Compound & Symmetry & Case & Theory & Remark & Result \\
\hline
GaAlIn2Sb4 & Cm & - & SevenNet-0 (machine-learned potential) & - & shear modulus (Hill average) 13.38 GPa; Young's modulus (Hill average) 36.08 GPa; Poisson's ratio (Hill average) 0.348; Vickers hardness (empirical estimate) 2.020 GPa; longitudinal speed of sound in a polycrystal 3.367 km/s; transverse speed of sound in a polycrystal 1.624 km/s \\
CaZnAgGa & F-43m & on the lattice of CaMgAgGa & PBEsol+SOC & - & density of states within about 0.2 eV of the Fermi level 0.452 states/eV per atom; mean Fermi velocity 7.523 10⁵ m/s \\
Al$_3$ScN$_4$ & Pm, no. 6 & (100) plane strained biaxially by +1% & vdW-DF2 & - & calculated band gap 3.41 eV \\
Sc$_2$SeO & R$\bar{3}$m, no. 166 & - & DFT-r2SCAN & - & volume 15.3 Å³/atom \\
PtS2Cl2 & C2/m & +2.4% uniaxial strain along [010], other dimensions held & vdW-DF-cx & - & lowest optical phonon at the zone centre (negative if imaginary) 102.0 cm⁻¹ \\
Al$_2$GaInN$_4$ & Cm, no. 8 & - & DFT-r2SCAN & - & formation energy -0.94 eV/atom \\
LuK$_3$Br$_6$ & C2/m, no. 12 & - & DFT-PBEsol & - & mean electron effective mass 0.37 m_e \\
InNaRb$_2$F$_6$ & I4/m, no. 87 & (110) plane strained biaxially by +1.2% & DFT-PBEsol & without LO-TO splitting & highest zone-center phonon frequency 490 cm-1 \\
Al$_2$LaMg & P4/mmm, no. 123 & - & MACE-MPA-0 (machine-learned potential) & - & shear modulus (Hill average) 42.22 GPa; Young's modulus (Hill average) 100.7 GPa; elastic constant C11 104.2 GPa; elastic constant C12 17.29 GPa; elastic constant C13 37.24 GPa; elastic constant C33 101.4 GPa \\
Mg6BeSe3Te4 & R3m & - & DFT-HSE06 & - & volume 28.8 Å³/atom \\
BiCdS$_2$I & C2/m, no. 12 & - & DFT-r2SCAN & without LO-TO splitting & highest zone-center phonon frequency 302 cm-1 \\
scandium tantalate & I$\bar{4}$m2, no. 119 & - & DFT-PBEsol & without LO-TO splitting & highest zone-center phonon frequency 676 cm-1 \\